Simulation summary

crystal & space group & system & theory & result \\
\hline
Ga2AlPAs2 & I-4m2 & -1.2% (100) biaxial strain & GFN1-xTB (tight binding) & energy relative to the unstrained structure 2.538 meV atom⁻¹; average in-plane stress (tensile positive) -1.519 GPa \\
YScSi2O7 & C2 & uniaxial [100] strain of -1% & PBE+D3(BJ)-ATM & energy relative to the unstrained structure 0.834 meV atom⁻¹; tension-positive uniaxial stress -2.228 GPa \\